Calculated properties

At the r2SCAN level, an O atom (bonded to 3 In and 1 Zn; 3.86 Å from the defect) at an O vacancy (charge +2; the missing O was bonded to 4 In; nearest metals In at 2.3 Å, In at 2.7 Å, In at 2.7 Å, In at 2.8 Å and In at 3.4 Å) in amorphous In-Zn-O with In:Zn = 5:1 (remark: not checked against measurements; a learned potential made the glass; without the cell's charged background, about 0.2 eV higher per unit of positive charge; with the core hole its sign may differ) shows an initial-state O 1s binding-energy shift (relative to its element's mean in the defect-free film) of -0.19 eV and an initial-state O 1s binding-energy shift (relative to the same atom without the defect) of -0.23 eV.
According to HSE06 on r2SCAN geometries, an O atom (bonded to 3 In at 2.02 to 2.26 Å) in amorphous In-Ga-O with In:Ga = 3:1 (pristine, quenched model 6) (remark: such values missed their lab check; a learned potential made the glass) has a quadrupole coupling C_Q of ¹⁷O of 5.63 MHz.
According to r2SCAN, an O atom (of a hydroxyl; neighbours In at 2.25 Å (which has 3 O), In at 2.27 Å (6 O), In at 2.34 Å (6 O); H at 0.986 Å; 0.99 Å from the defect) at interstitial H (charge -1; as a hydroxyl; nearest metals In at 2.3 Å, Zn at 2.5 Å, In at 2.5 Å, In at 2.7 Å and Zn at 3.0 Å) in amorphous In-Ga-Zn oxide (In:Ga:Zn = 5:1:3) (remark: such values missed their lab check; a learned potential made the glass; metals trap two of the electrons, and in HSE06 such forms are almost never as stable as charge +1; includes a lasting rearrangement of the glass) has a quadrupole coupling C_Q of ¹⁷O of -4.10 MHz and a field-gradient asymmetry η of 0.13.
At the ωB97M-V//ωB97X-D3(BJ) level, the reactant complex of the gas-phase protolysis Sn(CH3O)Cl + CH3OH → Sn(CH3O)2 + HCl (singlet) (remark: not checked against measurements) shows an enthalpy at 298 K relative to the separated reactants of -59.4 kJ/mol.
According to PBEsol (partly with r2SCAN force constants) + T-matrix, a Fe_i center in zincblende carborundum (neutral defect with 2 unpaired electrons) (remark: not checked against measurements; leaves out scattering by the defect's spin or reorientation; from a small supercell, whose images affect the defect strongly; the force constants are rough) has a lowest resonant phonon-scattering frequency (sharp or broad, from the scattering phase shifts) of 5.3 THz.
At the r2SCAN level, an Os_Sn center in cassiterite (tin(IV) oxide) (N↑ − N↓ equivalent to 3 μB at q = +1 and 2 μB at q = 0) (remark: such values missed their lab check) shows an emission width at 0 K (hole capture at charge 0) of 0.44 eV.
At the RPBE//r2SCAN+rVV10 level, the reaction O-H* + GeCl4 + H2O → O-GeCl3* + HCl + H2O (first ligand exchange) on α-cristobalite SiO2(101) with a single-silanol surface concentration of 4.9 × 10¹⁴ cm⁻² (cell area 1.63 nm²) (remark: not checked against measurements) shows a co-adsorption energy of both molecules before reaction (negative if bound) of -0.10 eV, a reaction energy (from the separated reactants to the separated products) of 0.42 eV, a reaction energy (from the separated reactants to the separated products, at the best site found) of 0.46 eV, a reaction energy (from the separated reactants to the adsorbed products, before desorption) of 0.61 eV and a desorption energy of both gaseous products of -0.20 eV.
At the rev-vdW-DF2//r2SCAN+rVV10 level, the reaction O-H* + AlMe2(OiPr) → O-AlMe(OiPr)* + CH4 (first ligand exchange) on hydroxylated monoclinic HfO2(-111) with 2.3 singly coordinated (terminal) OH, 2.3 bridging OH and 2.3 H2O per nm² (1.31 nm² supercell) (remark: not checked against measurements; other bonds change too) shows an adsorption energy before reaction (negative if bound) of -2.06 eV.
According to rev-vdW-DF2, the reaction CH3CH2OH* → CH2CH2OH* + H* on Mo(110) precovered with 2.3 (EtCp) per nm² (1.75 nm² cell) (remark: this method missed its lab check on clean surfaces' barriers; it binds differently on the clean surface; the clean surface's cell may differ in width) has an energy of the transition state less that on the clean surface, both relative to the gas of 0.63 eV.
At the r2SCAN on HSE06 geometries level, V_O-Hf_Al in α-aluminum(III) oxide (charge -1, spin 1, about C1 symmetry, nucleus: Al with 5 O at 1.88 to 2.02 Å, 3.02 Å from the atom with the most spin) (remark: the ground state is unsure; the isotropic part lacks core polarization) shows an isotropic ²⁷Al hyperfine coupling a of 63.9 MHz and an axial ²⁷Al hyperfine coupling b (A∥ = a + 2b) of 4.02 MHz.
At the r2SCAN + transition-state theory level, interstitial hydrogen in amorphous indium zinc oxide (In:Zn = 2:1) (168-atom model no. 7) (remark: a learned potential made the glass; not checked against measurements) shows a ratio of the proton's diffusivity to the deuteron's (at 200 °C) of 1.9, a ratio of the proton's diffusivity to the deuteron's (at 300 °C) of 1.7 and a ratio of the proton's diffusivity to the deuteron's (at 400 °C) of 1.6.
According to PBE0-D4//rev-vdW-DF2, solid Cr(tBu-amd)2(C4H6N3) (C4H6N3 has SMILES Cc1n[n-]c(C)n1) (C2/c molecular crystal with 2 formula units in the primitive unit cell) (remark: the same calculation in rev-vdW-DF2 missed its lab check on differences between like compounds) has a static sublimation energy (no vibrations) of 124.1 kJ/mol, a sublimation enthalpy at 298 K of 119.3 kJ/mol and a D4 dispersion part of the static sublimation energy of 142.1 kJ/mol.
At the r2SCAN level, antipolar orthorhombic (Pbca) ZrO2 with Be on 3.12% of the cation sites and compensating vacancies on 1.56% of the O sites (clamped to the polar phase's (111) plane at +2% biaxial strain, in its own lowest orientation, one quasi-random Zr31BeO63 cell) (remark: not checked against measurements) shows a shortest edge of the pseudocubic cell of 5.104 Å, a middle edge of the pseudocubic cell of 5.142 Å and a longest edge of the pseudocubic cell of 5.330 Å.
According to HSE06 on r2SCAN geometries, an O atom (bonded to 1 In and 2 Ga at 1.83 to 2.12 Å) in amorphous In-Ga-Zn oxide (In:Ga:Zn = 2:3:1) (defect-free, quenched sample 7) (remark: such values missed their lab check; a learned potential made the glass) has a quadrupole coupling C_Q of ¹⁷O of 5.61 MHz.
According to r2SCAN ΔSCF on HSE06 geometries, a Si atom (bonded to 3 N at 1.72 to 1.79 Å and 1 Si at 2.29 Å; bonded to the added Si; 6.2 Å into the amorphous Si3N4 from the interface) at interstitial Si (charge -2; 5.8 Å into the amorphous Si3N4 from the interface) in a stack of SiO2 on Si3N4 (remark: atoms' shifts narrowly missed their lab check; one small model of the interface; includes a wider rearrangement of the stack; a bond of the stack has broken; the frozen core made Si's shifts 12% too large in test molecules) has a core-level Si 2p binding-energy shift (relative to the mean line inside the amorphous Si3N4 without the defect) of -1.67 eV.
At the HSE06 level, Ti_Al-Ca_Al in wurtzite aluminium nitride in No. 186 (charge +1, spin 1/2, about C1 symmetry, nucleus: Ca with 5 N at 2.16 to 2.84 Å, part of the defect, 2.21 Å from the atom with the most spin) shows a quadrupole coupling eQVzz/h of ⁴³Ca of 3.25 MHz, a field-gradient asymmetry η of 0.84, a net spin on the atom (in its Voronoi cell) of 0.048 electrons, a net s spin on the atom (in its PAW sphere) of 0.005 electrons, a net p spin on the atom (in its PAW sphere) of 0.014 electrons and a net d spin on the atom (in its PAW sphere) of 0.032 electrons.
At the HSE06 level, an Ar_i center in boron nitride in No. 216 (remark: the carriers may be the host's own; a lower state may be missing; the host's gap may be too narrow; not converged with the cell's size; this method missed its lab check) shows a transition level above valence band (+2/+1) of 2.56 eV, a transition level below conduction band (+2/+1) of 3.23 eV, a transition level above valence band (+1/0) of 3.07 eV, a transition level below conduction band (+1/0) of 2.72 eV, a transition level above valence band (0/-2) of 4.86 eV and a transition level below conduction band (0/-2) of 0.93 eV.
According to harmonic transition-state theory on rev-vdW-DF2, the reaction Ni(Me-amd)2* → Ni(CH3NC(CH3)NCH2)(Me-amd)* + H* on Ni/Si-terminated NiSi(111) precovered with 1.3 Me-amd per nm² (1.54 nm² cell, Me-amd: N,N'-dimethylacetamidinate) (remark: this method missed its lab check on clean surfaces' barriers; may be too fast, as any rise to the separated fragments isn't counted) has a log10 of the forward rate constant in s⁻¹ (200 °C) of 4.4, a log10 of the forward rate constant in s⁻¹ (300 °C) of 5.9, a log10 of the forward rate constant in s⁻¹ (400 °C) of 6.9 and a log10 of the reaction probability per collision from the gas (300 °C, if the layer doesn't block it) of 0.0.
According to LAK on r2SCAN geometries, a Ga atom (bonded to 5 O; 3.97 Å from the defect) at an O vacancy holding two H (charge +2; as one H on metal and a hydroxyl; the missing O was bonded to 3 Ga; nearest metals Ga at 1.8 Å, Ga at 1.8 Å, Ga at 2.3 Å, Ga at 2.9 Å and Ga at 3.3 Å) in amorphous-phase Ga2O3 (remark: such values missed their lab check; a learned potential made the glass) has a quadrupole coupling C_Q of ⁷¹Ga of 19.6 MHz.
At the r2SCAN level, a Zn atom (neighbours O at 1.95, 1.96, 1.99 and 1.99 Å; nearest metal Zn at 2.91 Å) in amorphous In-Zn-O with In:Zn = 1:2 (pristine, quenched model 7) (remark: not checked against measurements; a learned potential made the glass) shows an initial-state Zn 1s binding-energy shift (relative to its element's mean in the defect-free film) of -0.20 eV.
According to harmonic transition-state theory on optB88-vdW//rev-vdW-DF2, the surface reaction CF2C(OH)CHC(CF3)OH* → CF3C(O)CHC(CF2)OH* + H* over η2-CuAl(001) (Al/Cu termination, b < c < a setting) (remark: the same calculation in rev-vdW-DF2 missed its lab check on barriers) has a log10 of the forward rate constant in s⁻¹ (200 °C) of 7.5, a log10 of the forward rate constant in s⁻¹ (300 °C) of 8.5, a log10 of the forward rate constant in s⁻¹ (400 °C) of 9.2, a log10 of the backward rate constant in s⁻¹ (300 °C, per site at unit coverages) of 0.4 and a log10 of the reaction probability per collision from the gas (300 °C) of 0.0.
According to r2SCAN, a single H substituting for one O in amorphous Sn–Zn oxide of composition Sn:Zn = 1:2 (0 charge state, H–Sn bond length 1.75 Å, shortest H···O distance 2.57 Å) (remark: a learned potential made the glass) has a Bader charge of H of -0.38 e.
At the harmonic transition-state theory on optB88-vdW//rev-vdW-DF2 level, the reaction Ir(MeCp)(chd)* → Ir(cyclo[C(CH2)CHCHCHCH])(chd)* + H* on Ir(211) precovered with 7.7 CO per nm² (1.82 nm² cell, chd: 1,3-cyclohexadiene) (remark: the same calculation in rev-vdW-DF2 missed its lab check on clean surfaces' barriers; any barrier to entering the layer is left out; may be too fast, as any rise to the separated fragments isn't counted) shows a log10 of the reaction probability per collision from the gas (300 °C, if the layer doesn't block it) of -0.1.
According to HSE06-D3//r2SCAN+rVV10, N2 adsorbed at the hydroxylated (111) facet of bixbyite-structured In2O3 bearing 3.4 bridging OH groups per nm² (not dissociated, surface concentration 0.56E14 cm-2) (remark: not checked against measurements) has an adsorption energy (negative if bound) of -0.21 eV.